Computed values

defect complex of N_O and H near the interface of amorphous HfO2 on amorphous In3GaZn2O8, 6.4 Å into the amorphous In3GaZn2O8 from interface 1 | r2SCAN meta-GGA (remark: one site in one model; includes a wider rearrangement of the stack; the passivant doesn't stay bonded at the defect; not checked against measurements) | binding energy relative to interstitial H 6.3 Å into amorphous In3GaZn2O8, bound positive, Fermi level at the amorphous In3GaZn2O8 valence band edge: 0.44 eV